Computed values

According to r²SCAN, the Bi(Ge)-Al(Ge) complex in diamond-cubic Ge (at the experimental lattice parameters, charge state 0) (remark: such values missed their lab check; one k-point can split like atoms by about 0.3 eV) has a ΔE_B(Ge 2p) relative to the perfect crystal (initial state, mean of 3 atoms 3.0 Å from the defect centre) of -0.47 eV, a ΔE_B(Ge 2p) relative to the perfect crystal (initial state, mean of 3 atoms 3.4 Å from the defect centre) of 0.14 eV, a ΔE_B(Ge 2p) relative to the perfect crystal (initial state, mean of 5 atoms 4.2 Å from the defect centre) of -0.02 eV and a ΔE_B(Ge 2p) relative to the perfect crystal (initial state, mean of 3 atoms 4.9 Å from the defect centre) of -0.08 eV.
According to rev-vdW-DF2, Ni substituting for W adjacent to V_Se in free-standing monolayer 2H-WSe2 (remark: such values missed their lab check) has a charge-state transition level (0/+) referenced to the VBM of 0.08 eV, a donor ionization energy (0/+) of 1.52 eV, an absolute (+1/0) transition level (vacuum level = 0) of -5.23 eV, an acceptor ionization energy (-/0) of 1.19 eV, a charge-state transition level (-/0) under the CBM of 0.41 eV and an absolute (0/-1) transition level (vacuum level = 0) of -4.12 eV.